Relaxed structures from a DFT study of interstitial O at the coincidence interface of NiAl(110) with N-terminated wurtzite AlN(000-1)

They can include metastable forms and reference structures, such as a clean host or a free molecule. Learned potentials proposed many of the starting structures, and made any amorphous part.

A periodic cell (Al98N44Ni54O), relaxed in r2SCAN with the first 38 atoms held:
197
Lattice="0 8.0993 0 -11.4542 0 0 0.2327 -0.3445 24.4566" pbc="T T T"
N -10.831 3.317 20.547
N -6.683 7.758 20.545
N -9.78 0.406 20.621
N -1.451 1.138 20.65
N -4.585 1.871 20.622
N -7.696 2.583 20.568
N -2.509 4.079 20.589
N -5.62 4.825 20.615
N -8.712 5.543 20.612
N -0.382 6.274 20.596
N -3.549 7.023 20.559
Al -2.155 5.847 21.09
Al -3.206 0.655 21.216
Al -6.334 1.389 21.159
Al -9.443 2.183 21.192
Al -1.115 2.923 21.241
Al -10.458 5.036 21.162
Al -5.301 6.611 21.161
Al -0.059 -0.08 21.291
Al -4.247 3.633 21.283
Al -7.349 4.309 21.256
Al -8.4 7.311 21.261
Ni -6.362 7.704 23.45
Ni -9.267 3.592 23.529
Ni -3.523 7.71 23.565
Al -10.706 1.596 23.739
Al -7.821 1.606 23.709
Al -4.938 1.633 23.685
Al -2.098 1.623 23.724
Ni -6.432 3.643 23.675
Ni -0.684 3.629 23.657
Ni -3.584 3.658 23.727
Al -7.819 5.661 23.746
Ni -9.199 7.661 23.707
Ni -0.631 7.693 23.741
Al -10.674 5.668 23.791
Al -4.978 5.652 23.759
Al -2.094 5.662 23.805
Al -10.899 3.972 1.218
Al -8.062 3.971 1.223
Al -8.009 8.027 1.222
Al -5.2 8.039 1.179
Al -2.348 8.035 1.227
Ni -9.464 1.929 1.263
Ni -0.898 1.947 1.285
Ni -6.61 1.975 1.262
Ni -3.771 1.977 1.288
Al -5.2 3.984 1.264
Al -2.323 3.985 1.25
Ni -9.448 6.002 1.323
Ni -6.623 5.987 1.331
Ni -3.784 6.013 1.299
Ni -0.879 6.008 1.302
Al -10.891 8.023 1.262
Ni -9.476 3.973 3.245
Ni -6.594 8.02 3.249
Ni -3.751 8.028 3.241
Al -8.035 1.946 3.271
Al -10.911 1.951 3.267
Al -5.169 1.95 3.272
Al -2.318 1.953 3.271
Ni -6.607 3.98 3.298
Ni -3.733 3.98 3.311
Ni -0.888 3.97 3.266
Al -10.911 5.995 3.311
Al -8.043 6.001 3.326
Al -5.168 6.002 3.316
Al -2.309 6 3.306
Ni -9.468 8.022 3.289
Ni -0.892 8.027 3.261
Ni -9.498 1.937 5.244
Ni -6.566 1.955 5.247
Ni -3.698 1.949 5.277
Ni -0.908 1.946 5.272
Al -10.924 3.974 5.297
Al -8.055 3.979 5.281
Al -5.141 3.975 5.315
Ni -6.582 5.977 5.334
Ni -3.7 5.986 5.335
Al -10.918 8.02 5.296
Al -8.021 8.015 5.287
Al -5.149 8.014 5.294
Al -2.297 8.017 5.297
Al -2.292 3.974 5.367
Ni -9.512 6.004 5.351
Ni -0.879 6.002 5.362
Al -8.018 1.959 7.177
Ni -9.498 -0.084 7.296
Ni -6.577 -0.089 7.324
Ni -3.66 -0.089 7.314
Ni -0.854 -0.084 7.343
Al -5.106 1.943 7.25
Al -10.958 1.965 7.262
Ni -9.486 3.959 7.269
Ni -6.596 4.004 7.279
Al -8.051 6.001 7.308
Al -5.142 6 7.344
Al -2.307 1.948 7.391
Ni -3.751 3.977 7.423
Ni -0.865 3.965 7.435
Al -10.881 5.946 7.443
Al -2.278 5.98 7.412
Ni -9.475 1.946 9.039
Ni -6.567 2.108 9.057
Al -5.124 -0.078 9.241
Al -8.01 0.099 9.246
Al -8.179 3.931 9.342
Ni -6.667 6.013 9.284
Al -10.792 -0.096 9.383
Al -2.216 -0.085 9.375
Ni -0.783 1.891 9.406
Ni -10.763 3.933 9.425
Al -2.314 3.932 9.405
Al -5.301 4.031 9.444
Ni -9.337 6.083 9.447
Ni -3.872 1.975 9.455
Ni -0.798 5.939 9.505
Ni -3.741 5.997 9.464
O -7.488 0.262 10.98
Ni -3.719 -0.033 11.176
Al -10.312 2.186 11.201
Ni -0.658 -0.061 11.293
Al -6.175 1.46 11.27
Ni -0.892 3.629 11.257
Ni -3.876 3.953 11.302
Ni -7.025 4.608 11.304
Al -10.692 5.422 11.299
Al -2.246 5.93 11.412
Al -5.2 6.136 11.355
Al -8.134 6.763 11.405
Al -2.423 1.896 11.49
N -9.566 2.156 12.991
N -3.195 0.773 13.089
N -6.316 1.457 13.137
N -0.123 -0.04 13.199
N -1.215 2.903 13.161
N -4.247 3.677 13.228
N -7.403 4.372 13.198
N -10.53 5.161 13.178
N -5.318 6.591 13.209
N -8.429 7.247 13.209
N -2.187 5.893 13.294
Al -7.778 2.619 13.623
Al -9.825 0.385 13.662
Al -4.591 1.936 13.738
Al -10.9 3.376 13.694
Al -3.565 7.101 13.741
Al -6.689 7.788 13.744
Al -1.433 1.13 13.803
Al -2.536 4.124 13.78
Al -5.657 4.799 13.761
Al -8.77 5.516 13.802
Al -0.441 6.341 13.8
N -9.803 0.398 15.588
N -4.593 1.874 15.634
N -7.741 2.591 15.565
N -10.85 3.342 15.603
N -3.561 7.057 15.648
N -6.684 7.768 15.633
N -1.476 1.139 15.669
N -2.508 4.089 15.68
N -5.641 4.812 15.659
N -8.767 5.532 15.677
N -0.421 6.292 15.688
Al -0.078 -0.043 16.232
Al -3.224 0.703 16.247
Al -6.349 1.43 16.191
Al -9.467 2.145 16.185
Al -1.136 2.901 16.229
Al -4.259 3.634 16.226
Al -7.385 4.341 16.207
Al -10.507 5.091 16.236
Al -2.179 5.854 16.227
Al -5.307 6.575 16.209
Al -8.436 7.31 16.2
N -0.085 -0.019 18.131
N -3.213 0.723 18.138
N -6.337 1.448 18.093
N -9.461 2.169 18.086
N -1.134 2.912 18.118
N -4.262 3.652 18.122
N -7.376 4.375 18.109
N -10.495 5.115 18.128
N -2.172 5.869 18.131
N -5.305 6.596 18.106
N -8.435 7.332 18.1
Al -9.795 0.422 18.715
Al -1.462 1.163 18.735
Al -4.598 1.903 18.71
Al -7.718 2.623 18.674
Al -10.839 3.351 18.672
Al -2.517 4.098 18.692
Al -5.636 4.836 18.705
Al -8.74 5.572 18.7
Al -0.41 6.315 18.692
Al -3.561 7.057 18.67
Al -6.688 7.785 18.655

A periodic cell (Al98N44Ni54O), relaxed in r2SCAN with the first 38 atoms held:
197
Lattice="0 8.0993 0 -11.4542 0 0 0.2327 -0.3445 24.4566" pbc="T T T"
N -10.831 3.317 20.547
N -6.683 7.758 20.545
N -9.78 0.406 20.621
N -1.451 1.138 20.65
N -4.585 1.871 20.622
N -7.696 2.583 20.568
N -2.509 4.079 20.589
N -5.62 4.825 20.615
N -8.712 5.543 20.612
N -0.382 6.274 20.596
N -3.549 7.023 20.559
Al -2.155 5.847 21.09
Al -3.206 0.655 21.216
Al -6.334 1.389 21.159
Al -9.443 2.183 21.192
Al -1.115 2.923 21.241
Al -10.458 5.036 21.162
Al -5.301 6.611 21.161
Al -0.059 -0.08 21.291
Al -4.247 3.633 21.283
Al -7.349 4.309 21.256
Al -8.4 7.311 21.261
Ni -6.362 7.704 23.45
Ni -9.267 3.592 23.529
Ni -3.523 7.71 23.565
Al -10.706 1.596 23.739
Al -7.821 1.606 23.709
Al -4.938 1.633 23.685
Al -2.098 1.623 23.724
Ni -6.432 3.643 23.675
Ni -0.684 3.629 23.657
Ni -3.584 3.658 23.727
Al -7.819 5.661 23.746
Ni -9.199 7.661 23.707
Ni -0.631 7.693 23.741
Al -10.674 5.668 23.791
Al -4.978 5.652 23.759
Al -2.094 5.662 23.805
Al -10.913 3.971 1.223
Al -8.073 3.972 1.226
Al -8.022 8.028 1.222
Al -5.21 8.04 1.179
Al -2.362 8.035 1.233
Ni -9.475 1.929 1.267
Ni -0.917 1.949 1.292
Ni -6.62 1.977 1.267
Ni -3.784 1.975 1.294
Al -5.212 3.984 1.268
Al -2.339 3.985 1.255
Ni -9.46 6.004 1.326
Ni -6.633 5.99 1.332
Ni -3.796 6.013 1.302
Ni -0.894 6.008 1.303
Al -10.909 8.025 1.269
Ni -6.61 8.023 3.24
Al -10.938 1.949 3.271
Al -8.053 1.948 3.275
Al -5.19 1.952 3.283
Al -2.356 1.951 3.291
Ni -9.499 3.972 3.251
Ni -6.625 3.985 3.314
Ni -3.765 3.978 3.318
Ni -0.919 3.967 3.27
Al -10.937 5.996 3.311
Al -8.062 5.999 3.327
Al -5.192 6.001 3.324
Al -2.339 6 3.315
Ni -9.487 8.023 3.292
Ni -3.779 8.025 3.257
Ni -0.93 8.028 3.276
Ni -9.524 1.927 5.243
Ni -6.588 1.948 5.256
Ni -0.953 1.937 5.282
Ni -3.765 1.955 5.325
Al -10.958 3.972 5.292
Al -8.083 3.97 5.291
Ni -9.538 5.998 5.344
Ni -6.614 5.962 5.338
Al -10.95 8.018 5.292
Al -8.044 8.007 5.282
Al -5.186 8.016 5.311
Al -2.361 8.019 5.332
Al -5.19 3.969 5.351
Al -2.326 3.976 5.36
Ni -3.749 5.987 5.351
Ni -0.918 6.011 5.363
Al -8.056 1.936 7.169
Ni -9.522 -0.082 7.286
Ni -0.892 -0.075 7.328
Al -10.995 1.968 7.258
Ni -9.53 3.946 7.259
Al -8.099 6.002 7.319
Ni -6.608 7.96 7.307
Ni -3.782 -0.056 7.401
Al -2.349 1.946 7.389
Al -5.223 1.955 7.357
Ni -6.687 4.005 7.355
Ni -3.757 3.975 7.403
Ni -0.901 3.975 7.421
Al -10.918 5.954 7.43
Al -5.185 5.993 7.369
Al -2.324 6.002 7.413
Ni -9.507 1.968 9.043
Ni -6.865 2.272 9.192
Al -8.067 0.092 9.263
Ni -6.712 5.995 9.322
Al -5.279 -0.052 9.404
Al -2.231 -0.08 9.367
Al -10.847 -0.028 9.368
Ni -0.826 1.92 9.401
Ni -10.826 3.965 9.404
Al -5.256 4.008 9.363
Al -2.341 3.95 9.415
Al -8.354 4.055 9.435
Ni -3.835 1.924 9.454
Ni -3.76 6.027 9.476
Ni -0.818 5.979 9.491
Ni -9.427 6.192 9.456
O -6.742 0.64 10.456
Ni -3.641 -0.101 11.202
Al -10.296 2.228 11.191
Ni -6.813 4.318 11.246
Ni -0.678 -0.076 11.295
Al -5.797 1.946 11.341
Ni -0.916 3.607 11.273
Ni -3.972 3.811 11.315
Al -10.741 5.422 11.296
Al -8.039 6.467 11.322
Al -2.243 5.893 11.418
Al -5.173 6.062 11.364
Al -2.44 1.869 11.488
N -9.524 2.167 12.971
N -8.334 7.256 13.03
N -3.145 0.766 13.108
N -6.243 1.48 13.128
N -0.08 -0.041 13.182
N -1.163 2.913 13.189
N -7.357 4.388 13.176
N -10.484 5.178 13.171
N -5.261 6.579 13.197
N -4.208 3.668 13.287
N -2.149 5.88 13.3
Al -9.769 0.382 13.593
Al -7.729 2.628 13.594
Al -10.854 3.387 13.694
Al -3.518 7.091 13.745
Al -6.622 7.805 13.67
Al -1.38 1.136 13.801
Al -4.53 1.924 13.799
Al -2.492 4.119 13.795
Al -5.619 4.802 13.779
Al -8.722 5.541 13.774
Al -0.406 6.346 13.797
N -9.755 0.39 15.539
N -7.709 2.599 15.549
N -10.809 3.347 15.602
N -8.73 5.553 15.643
N -6.656 7.775 15.584
N -1.435 1.139 15.67
N -4.554 1.87 15.671
N -2.476 4.09 15.694
N -5.614 4.817 15.668
N -0.389 6.294 15.683
N -3.529 7.057 15.651
Al -0.035 -0.043 16.218
Al -6.326 1.43 16.18
Al -9.432 2.141 16.164
Al -1.1 2.903 16.229
Al -4.229 3.64 16.237
Al -7.36 4.346 16.199
Al -10.471 5.098 16.226
Al -2.147 5.855 16.231
Al -5.284 6.586 16.2
Al -8.396 7.321 16.189
Al -3.181 0.698 16.259
N -0.06 -0.019 18.121
N -3.191 0.723 18.145
N -6.324 1.447 18.086
N -9.442 2.165 18.072
N -1.113 2.913 18.119
N -4.247 3.656 18.129
N -7.365 4.378 18.103
N -10.472 5.117 18.119
N -2.153 5.871 18.134
N -5.292 6.602 18.1
N -8.415 7.334 18.089
Al -9.777 0.423 18.714
Al -1.44 1.163 18.735
Al -4.583 1.904 18.708
Al -7.704 2.623 18.67
Al -10.819 3.352 18.667
Al -2.499 4.098 18.692
Al -5.624 4.841 18.703
Al -8.724 5.575 18.7
Al -0.391 6.317 18.689
Al -3.546 7.057 18.671
Al -6.673 7.788 18.657

A periodic cell (Al98N44Ni54O), relaxed in r2SCAN with the first 38 atoms held:
197
Lattice="0 8.0993 0 -11.4542 0 0 0.2327 -0.3445 24.4566" pbc="T T T"
N -10.831 3.317 20.547
N -6.683 7.758 20.545
N -9.78 0.406 20.621
N -1.451 1.138 20.65
N -4.585 1.871 20.622
N -7.696 2.583 20.568
N -2.509 4.079 20.589
N -5.62 4.825 20.615
N -8.712 5.543 20.612
N -0.382 6.274 20.596
N -3.549 7.023 20.559
Al -2.155 5.847 21.09
Al -3.206 0.655 21.216
Al -6.334 1.389 21.159
Al -9.443 2.183 21.192
Al -1.115 2.923 21.241
Al -10.458 5.036 21.162
Al -5.301 6.611 21.161
Al -0.059 -0.08 21.291
Al -4.247 3.633 21.283
Al -7.349 4.309 21.256
Al -8.4 7.311 21.261
Ni -6.362 7.704 23.45
Ni -9.267 3.592 23.529
Ni -3.523 7.71 23.565
Al -10.706 1.596 23.739
Al -7.821 1.606 23.709
Al -4.938 1.633 23.685
Al -2.098 1.623 23.724
Ni -6.432 3.643 23.675
Ni -0.684 3.629 23.657
Ni -3.584 3.658 23.727
Al -7.819 5.661 23.746
Ni -9.199 7.661 23.707
Ni -0.631 7.693 23.741
Al -10.674 5.668 23.791
Al -4.978 5.652 23.759
Al -2.094 5.662 23.805
Al -10.909 3.975 1.224
Al -8.072 3.976 1.226
Al -8.019 8.032 1.224
Al -5.206 8.044 1.183
Al -2.357 8.039 1.235
Ni -9.475 1.931 1.267
Ni -0.91 1.95 1.294
Ni -6.618 1.979 1.266
Ni -3.776 1.981 1.293
Al -5.207 3.989 1.265
Al -2.331 3.989 1.256
Ni -9.458 6.006 1.324
Ni -6.629 5.995 1.336
Ni -3.791 6.018 1.302
Ni -0.888 6.011 1.303
Al -10.905 8.028 1.268
Al -10.932 1.964 3.278
Al -8.057 1.962 3.274
Al -5.179 1.964 3.272
Al -2.335 1.965 3.292
Ni -9.494 3.989 3.255
Ni -6.621 3.991 3.299
Ni -3.753 3.99 3.316
Ni -0.907 3.984 3.276
Al -10.928 6.01 3.315
Al -8.055 6.014 3.328
Al -5.185 6.017 3.323
Al -2.332 6.014 3.314
Ni -9.484 8.036 3.287
Ni -6.609 8.04 3.255
Ni -3.767 8.041 3.258
Ni -0.915 8.036 3.278
Ni -6.582 1.965 5.226
Al -10.933 -0.053 5.305
Al -8.047 -0.067 5.291
Al -5.181 -0.064 5.317
Al -2.338 -0.055 5.333
Ni -9.525 1.968 5.255
Ni -3.742 1.975 5.306
Ni -0.928 1.97 5.303
Al -10.944 3.998 5.312
Al -8.073 3.998 5.291
Al -5.173 3.997 5.331
Ni -9.522 6.025 5.345
Ni -6.603 5.994 5.343
Ni -3.742 6.015 5.35
Al -2.317 4.001 5.365
Ni -0.911 6.04 5.357
Al -8.011 1.972 7.149
Ni -9.508 -0.068 7.326
Ni -6.624 -0.073 7.339
Al -10.98 1.992 7.303
Al -5.181 1.976 7.298
Ni -9.499 3.989 7.314
Ni -6.631 4.022 7.313
Al -8.071 6.026 7.32
Ni -3.756 -0.044 7.382
Ni -0.867 -0.049 7.351
Al -2.342 1.966 7.388
Ni -3.767 4.009 7.415
Ni -0.905 3.996 7.431
Al -10.925 5.977 7.394
Al -5.189 6.036 7.385
Al -2.319 6.016 7.409
Ni -9.388 2.046 8.975
Ni -6.688 2.076 9.164
Al -8.071 0.097 9.348
Al -10.838 -0.075 9.444
Al -2.26 -0.087 9.357
Al -5.262 -0.026 9.377
Ni -0.871 1.885 9.409
Ni -3.883 1.965 9.429
Ni -10.838 3.889 9.444
Al -2.335 3.944 9.428
Al -8.178 4.013 9.386
Al -5.301 4.06 9.364
Ni -9.468 6.013 9.352
Ni -6.755 6.138 9.41
Ni -3.744 6.016 9.476
Ni -0.805 5.963 9.474
O -9.465 0.7 10.522
Ni -3.692 -0.098 11.191
Al -10.203 2.218 11.236
Al -5.762 1.945 11.284
Ni -0.899 3.505 11.292
Ni -3.983 3.835 11.307
Ni -6.812 4.306 11.273
Al -10.765 5.376 11.299
Al -8.119 6.406 11.325
Ni -0.805 7.933 11.31
Al -2.252 5.864 11.414
Al -5.219 6.115 11.351
Al -2.496 1.856 11.471
N -9.527 2.179 13.023
N -8.363 7.23 13.033
N -3.165 0.757 13.1
N -6.266 1.449 13.063
N -0.099 -0.044 13.169
N -1.173 2.912 13.217
N -7.37 4.381 13.184
N -10.503 5.164 13.177
N -5.275 6.57 13.199
N -4.226 3.655 13.275
N -2.167 5.87 13.298
Al -9.784 0.373 13.591
Al -7.734 2.616 13.595
Al -10.868 3.382 13.719
Al -3.533 7.082 13.744
Al -6.646 7.785 13.654
Al -1.396 1.134 13.795
Al -4.556 1.908 13.78
Al -2.508 4.108 13.799
Al -5.628 4.798 13.774
Al -8.741 5.525 13.786
Al -0.422 6.342 13.792
N -9.768 0.382 15.539
N -7.709 2.589 15.549
N -10.82 3.342 15.621
N -3.541 7.052 15.649
N -6.67 7.769 15.574
N -1.449 1.131 15.668
N -4.572 1.862 15.656
N -2.492 4.084 15.698
N -5.623 4.811 15.665
N -8.742 5.542 15.652
N -0.402 6.288 15.681
Al -0.048 -0.048 16.217
Al -6.335 1.418 16.183
Al -9.439 2.133 16.162
Al -1.114 2.896 16.23
Al -4.243 3.631 16.235
Al -7.366 4.338 16.199
Al -10.484 5.094 16.233
Al -2.159 5.85 16.231
Al -5.295 6.58 16.195
Al -8.407 7.314 16.187
Al -3.194 0.693 16.253
N -0.067 -0.022 18.12
N -3.199 0.72 18.141
N -6.328 1.441 18.087
N -9.445 2.16 18.072
N -1.121 2.909 18.12
N -4.255 3.65 18.128
N -7.37 4.373 18.103
N -10.479 5.115 18.125
N -2.16 5.869 18.134
N -5.299 6.598 18.096
N -8.42 7.331 18.088
Al -9.782 0.419 18.713
Al -1.447 1.16 18.734
Al -4.588 1.9 18.709
Al -7.709 2.619 18.67
Al -10.825 3.348 18.666
Al -2.506 4.095 18.691
Al -5.629 4.837 18.702
Al -8.729 5.571 18.7
Al -0.398 6.315 18.69
Al -3.552 7.054 18.669
Al -6.678 7.783 18.657

A periodic cell (Al98N44Ni54O), relaxed in r2SCAN with the first 38 atoms held:
197
Lattice="0 8.0993 0 -11.4542 0 0 0.2327 -0.3445 24.4566" pbc="T T T"
N -10.831 3.317 20.547
N -6.683 7.758 20.545
N -9.78 0.406 20.621
N -1.451 1.138 20.65
N -4.585 1.871 20.622
N -7.696 2.583 20.568
N -2.509 4.079 20.589
N -5.62 4.825 20.615
N -8.712 5.543 20.612
N -0.382 6.274 20.596
N -3.549 7.023 20.559
Al -2.155 5.847 21.09
Al -3.206 0.655 21.216
Al -6.334 1.389 21.159
Al -9.443 2.183 21.192
Al -1.115 2.923 21.241
Al -10.458 5.036 21.162
Al -5.301 6.611 21.161
Al -0.059 -0.08 21.291
Al -4.247 3.633 21.283
Al -7.349 4.309 21.256
Al -8.4 7.311 21.261
Ni -6.362 7.704 23.45
Ni -9.267 3.592 23.529
Ni -3.523 7.71 23.565
Al -10.706 1.596 23.739
Al -7.821 1.606 23.709
Al -4.938 1.633 23.685
Al -2.098 1.623 23.724
Ni -6.432 3.643 23.675
Ni -0.684 3.629 23.657
Ni -3.584 3.658 23.727
Al -7.819 5.661 23.746
Ni -9.199 7.661 23.707
Ni -0.631 7.693 23.741
Al -10.674 5.668 23.791
Al -4.978 5.652 23.759
Al -2.094 5.662 23.805
Al -10.908 3.963 1.222
Al -8.072 3.963 1.225
Al -8.021 8.022 1.221
Al -5.205 8.036 1.178
Al -2.354 8.03 1.227
Ni -9.476 1.918 1.27
Ni -0.908 1.94 1.296
Ni -6.618 1.969 1.268
Ni -3.775 1.971 1.296
Al -5.208 3.977 1.264
Al -2.331 3.977 1.252
Ni -9.457 5.995 1.318
Ni -6.631 5.984 1.328
Ni -3.79 6.007 1.293
Ni -0.888 5.999 1.293
Al -10.905 8.018 1.265
Ni -6.608 8.015 3.241
Ni -3.757 8.019 3.243
Al -10.933 1.939 3.282
Al -8.059 1.935 3.276
Al -5.18 1.939 3.274
Al -2.33 1.94 3.293
Ni -9.498 3.963 3.253
Ni -6.622 3.967 3.303
Ni -3.747 3.961 3.312
Ni -0.907 3.959 3.271
Al -10.932 5.983 3.303
Al -8.057 5.987 3.32
Al -5.177 5.989 3.303
Al -2.33 5.987 3.299
Ni -9.49 8.009 3.285
Ni -0.917 8.014 3.272
Ni -6.588 1.916 5.237
Ni -9.531 1.918 5.267
Ni -3.729 1.933 5.305
Ni -0.93 1.934 5.318
Al -5.173 3.945 5.323
Al -10.948 3.954 5.312
Al -8.075 3.952 5.283
Ni -9.538 5.988 5.323
Ni -6.577 5.954 5.307
Ni -3.731 5.958 5.329
Ni -0.923 5.987 5.335
Al -10.952 8.003 5.298
Al -8.051 7.993 5.28
Al -5.15 7.995 5.277
Al -2.331 8.001 5.328
Al -2.318 3.951 5.367
Al -8.049 1.923 7.17
Al -8.016 5.976 7.241
Ni -6.538 7.976 7.242
Al -10.954 1.948 7.311
Al -5.183 1.924 7.3
Ni -9.489 3.944 7.299
Ni -6.634 3.944 7.304
Ni -9.564 7.973 7.302
Ni -3.733 -0.1 7.368
Al -2.343 1.906 7.413
Ni -3.794 3.935 7.409
Ni -0.92 3.908 7.447
Al -10.969 5.912 7.374
Al -5.179 5.969 7.369
Al -2.338 5.953 7.398
Ni -0.879 7.99 7.37
Al -7.979 0.016 9.113
Ni -9.45 1.827 9.112
Ni -9.37 5.92 9.105
Ni -6.716 2.012 9.171
Al -5.24 -0.068 9.348
Al -2.245 -0.129 9.373
Ni -0.773 1.829 9.416
Ni -10.787 3.87 9.44
Al -8.22 3.884 9.399
Al -2.404 3.857 9.421
Al -5.361 4.024 9.392
Ni -0.922 5.797 9.437
Ni -6.734 6.101 9.419
Ni -3.958 1.945 9.459
Ni -3.781 5.984 9.478
Al -10.794 7.897 9.491
O -9.882 6.865 10.88
Ni -3.691 -0.092 11.192
Al -10.315 2.208 11.219
Ni -0.787 0.087 11.326
Al -5.761 1.952 11.285
Ni -0.942 3.577 11.265
Ni -4.014 3.834 11.317
Ni -6.944 4.472 11.312
Al -10.796 5.356 11.305
Al -8.123 6.679 11.336
Al -2.258 5.9 11.408
Al -5.211 6.12 11.371
Al -2.505 1.877 11.474
N -9.545 2.165 12.99
N -3.176 0.774 13.11
N -6.266 1.469 13.061
N -8.334 7.29 13.108
N -0.112 -0.032 13.195
N -1.175 2.932 13.203
N -7.372 4.377 13.21
N -10.494 5.171 13.173
N -5.275 6.581 13.214
N -4.226 3.673 13.284
N -2.163 5.887 13.29
Al -9.797 0.386 13.622
Al -7.747 2.615 13.594
Al -10.867 3.393 13.714
Al -3.53 7.097 13.748
Al -6.624 7.812 13.697
Al -1.407 1.154 13.8
Al -4.558 1.929 13.785
Al -2.507 4.128 13.796
Al -5.631 4.805 13.785
Al -8.728 5.547 13.774
Al -0.42 6.35 13.8
N -7.716 2.591 15.55
N -9.775 0.394 15.559
N -10.82 3.349 15.617
N -8.741 5.555 15.649
N -6.658 7.783 15.602
N -1.454 1.147 15.673
N -4.575 1.875 15.661
N -2.49 4.096 15.695
N -5.623 4.821 15.674
N -0.402 6.295 15.686
N -3.537 7.061 15.653
Al -0.055 -0.038 16.221
Al -6.335 1.434 16.197
Al -9.442 2.142 16.173
Al -1.114 2.908 16.233
Al -4.241 3.642 16.237
Al -7.37 4.347 16.196
Al -10.479 5.103 16.231
Al -2.158 5.859 16.235
Al -5.29 6.588 16.206
Al -8.406 7.323 16.19
Al -3.197 0.704 16.256
N -0.07 -0.016 18.124
N -3.2 0.725 18.144
N -6.328 1.45 18.096
N -9.447 2.167 18.078
N -1.12 2.916 18.122
N -4.253 3.656 18.13
N -7.371 4.378 18.102
N -10.478 5.12 18.123
N -2.159 5.873 18.137
N -5.296 6.603 18.104
N -8.42 7.336 18.092
Al -9.783 0.423 18.714
Al -1.448 1.166 18.735
Al -4.588 1.906 18.712
Al -7.71 2.626 18.674
Al -10.825 3.354 18.668
Al -2.505 4.1 18.693
Al -5.63 4.841 18.702
Al -8.728 5.576 18.7
Al -0.397 6.319 18.691
Al -3.551 7.059 18.672
Al -6.678 7.789 18.658
